compound	case	method	remark	entropy change from crystal to vapour at 298 K and a pressure of 1 bar [J/(mol K)]
solid CH8BN (SMILES [BH3-][NH2+]C)	orthorhombic molecular crystal, Pnma (No. 62), Z = 4	rev-vdW-DF2	this method missed its lab check on differences between like compounds; probably too high, as the crystal has no thermal expansion or disorder	176